Computed values

Task: estimate the ωB97M-V/SMD//B3LYP-D4 result for the first transition state in the aqueous cleavage of the Si-Sn bond of SiH2(OH)-SnH3 (a cluster model of SiGeSn) by HF (3 further explicit waters, etchant at 1 mol/L, associative path; at this point: Si-F forms and 2 H transfers).
Answer: Wiberg bond index (WBI) for the Si-Sn bond to the departing group 0.92, IAO atomic charge at the Si centre 0.86 e, IAO charge on the leaving Sn 0.39 e and Si-F WBO (bond being formed) 0.32

Q: What does ωB97M-V/SMD//B3LYP-D4 give for the second transition state of Si-Sn bond rupture in the wet etching of SiGeSn by aqueous OH⁻ (cluster model SiH2(OH)-SnH3) (3 further explicit waters, etchant at 1 mol/L, associative path; at this point: Si-Sn breaks)?
A: The Wiberg bond index (WBI) for the Si-Sn bond to the departing group is 0.71, the IAO atomic charge at the Si centre is 1.02 e and the IAO charge on the leaving Sn is 0.19 e.

Task: estimate the ωB97M-V/SMD//B3LYP-D4 result for the first transition state in the aqueous oxidation of the Si-Sn bond of SiH2(OH)-SnH3 (a cluster model of SiGeSn) by HO2⁻ (3 further explicit waters, etchant at 1 mol/L, multistep oxidation; at this point: Si-O forms).
Answer: Wiberg bond index (WBI) for the Si-Sn bond to the departing group 0.93, IAO atomic charge at the Si centre 0.82 e, IAO charge on the leaving Sn 0.45 e and Si-O WBO (bond being formed) 0.15

Task: estimate the ωB97M-V/SMD//B3LYP-D4 result for intermediate 2 of the SiH3-SnH3 + HF2⁻ reaction in water (Si–Sn scission, cluster model of SiGeSn) (3 further explicit waters, etchant at 1 mol/L, associative path; at this point: with the bond broken and a new group on the center).
Answer: Wiberg bond index (WBI) for the Si-Sn bond to the departing group 0.12, IAO atomic charge at the Si centre 0.92 e, IAO charge on the leaving Sn 0.06 e and Si-F Wiberg bond order (new bond) 0.44

Task: estimate the ωB97M-V/SMD//B3LYP-D4 result for the first transition state in the aqueous oxidation of the Si-Sn bond of SiF3-SnH3 (a cluster model of SiGeSn) by peracetic acid (3 further explicit waters, etchant at 1 mol/L, multistep oxidation; at this point: Si-O forms and 2 H transfers).
Answer: Wiberg bond index (WBI) for the Si-Sn bond to the departing group 0.88, IAO atomic charge at the Si centre 1.57 e, IAO charge on the leaving Sn 0.48 e and Si-O WBO (bond being formed) 0.28

Task: estimate the ωB97M-V/SMD//B3LYP-D4 result for SiF3-SnH3 in water (reactant, before attack at the bond written as a dash).
Answer: Wiberg bond index (WBI) for the Si-Sn bond to the departing group 0.90, IAO atomic charge at the Si centre 1.60 e, IAO charge on the leaving Sn 0.53 e, highest occupied orbital eigenvalue εH -10.569 eV and E(LUMO) (may correspond to a diffuse state) 0.717 eV

Q: What does ωB97M-V/SMD//B3LYP-D4 give for transition state 1 of the Si(OH)3-SnH3 + OH⁻ reaction in water (Si–Sn scission, cluster model of SiGeSn) (3 further explicit waters, etchant at 1 mol/L, associative path; at this point: Si-O forms and H transfer)?
A: The Wiberg bond index (WBI) for the Si-Sn bond to the departing group is 0.87, the IAO atomic charge at the Si centre is 1.48 e, the IAO charge on the leaving Sn is 0.40 e and the Si-O WBO (bond being formed) is 0.18.